Simulation summary

According to DFT-HSE06, As_Si (9-fold site) in pentaniobium trisilicide (space group No. 69) (substitution level 1/12) has a substitution energy of 0.52 eV.
At the DFT (LDA) level, Cl_Se (site 4 of 6) in BiSb3Se6 (space group No. 11) (substitution level 1/24) shows a calculated widest gap near the Fermi level of 0.265 eV and a calculated gap between filled and empty levels of 0.000 eV.